Computed values

Calculations on an O atom (neighbours Ga at 1.88 Å (which has 4 O), Zn at 1.98 Å (4 O), Zn at 2.00 Å (4 O), Zn at 2.04 Å (4 O)) in amorphous Ga-Zn oxide (Ga:Zn = 1:2) (defect-free, quenched sample 6) with HSE06 ΔSCF on r²SCAN geometries (remark: not checked against measurements; a learned potential made the glass) yield a core-level O 1s binding-energy shift (relative to its element's mean in the defect-free film) of 0.88 eV. With DFT-HSE06, we obtain for Zn on In's site next to interstitial H in bixbyite In2O3 (space group Ia-3) (on the In site with 6 O neighbours at a mean 2.19 Å, net spin 1 μB at charge +1 and 0 μB at charge 0, in a metastable form at charge +1) (remark: such barriers missed their lab check, and real ones can be far lower) a classical capture barrier from the configuration-coordinate curves (electron capture at charge +1) of 0.95 eV.